1. wurtzite gallium nitride, nitrogen-site fluorine next to gallium-site calcium (F_N–Ca_Ga), charge 0, spin 1/2, about C1 symmetry, nucleus: N with 4 Ga at 1.93 to 1.96 Å, 1.96 Å from the atom with the most spin, the higher in isotropic coupling's size of 2 such: r2SCAN on HSE06 geometries (remark: this charge is never the stable one) quadrupolar coupling constant C_Q for nitrogen-14 0.13 MHz, Voronoi spin population of the atom 0.096 electrons